DFT results

compound & symmetry & case & method & remark & result \\
\hline
tetragonal Hg2Mg2Te5Zn & I-4m2, No. 119 & - & PBEsol & - & calculated density 5.842 g/cm3; ⟨dNN⟩ 2.756 angstrom; lattice parameter a 4.530 angstrom; average distance from the Mg site to its 4 nearest neighbors 2.782 angstrom \\
orthorhombic CuMoO4 & Cmcm, No. 63 & +0.8% axial strain in the [100] direction & HSE06 & - & largest single-site spin moment (m_max) 0.770 μB; total energy per atom referenced to zero strain 0.462 meV atom⁻¹; uniaxial stress (+ tensile, − compressive) 1.490 GPa \\
rhombohedral HfLa2NiO6 & R-3, No. 148 & - & HSE06 & not the ground state & V/N 13.0 Å³ per atom \\
tetradymite (Bi2Te2S) & R-3m & +2.25% shear strain between [1-100] and [0001] & r2SCAN+D3(BJ) & - & total energy per atom referenced to zero strain 0.718 meV atom⁻¹; shear stress σs 0.297 GPa \\
Ni2Se3 & Cmcm & - & r2SCAN+rVV10 & - & CBM effective mass 0.49 mₑ \\
antifluorite Be2Si & - & - & r2SCAN & - & density of states N(E) averaged over approximately EF ± 0.2 eV 0.120 states/eV per atom \\
orthorhombic F2STh & Pmmn, No. 59 & - & r2SCAN & - & bulk modulus B 126 GPa \\
CoMn & Pnma & - & PBEsol & - & formation energy -0.07 eV per atom \\